DFT results

* rhombohedral bismuth(III) telluride (space group R-3m, #166): r2SCAN+rVV10 average linear thermal expansion coefficient at 1000 K 13.5 ppm/°C
* beta-Li3TaO4 (space group C2/c): r²SCAN average linear thermal expansion coefficient at 100 K 7.3 ppm/°C, average linear thermal expansion coefficient at 200 K 15.5 ppm/°C, average linear thermal expansion coefficient at 300 K 18.9 ppm/°C, average linear thermal expansion coefficient at 400 K 20.0 ppm/°C, average linear thermal expansion coefficient at 500 K 21.0 ppm/°C
* D022 tantalum trialuminide (space group I4/mmm, #139): r²SCAN average linear thermal expansion coefficient at 100 K 3.9 ppm/°C, average linear thermal expansion coefficient at 200 K 7.3 ppm/°C, average linear thermal expansion coefficient at 300 K 8.5 ppm/°C, average linear thermal expansion coefficient at 400 K 9.0 ppm/°C, average linear thermal expansion coefficient at 500 K 9.3 ppm/°C, average linear thermal expansion coefficient at 700 K 9.5 ppm/°C [measured: linear thermal expansion coefficient 11.7 10⁻⁶/K]
* Cu (space group Fm-3m): r²SCAN average linear thermal expansion coefficient at 1000 K 15.7 ppm/°C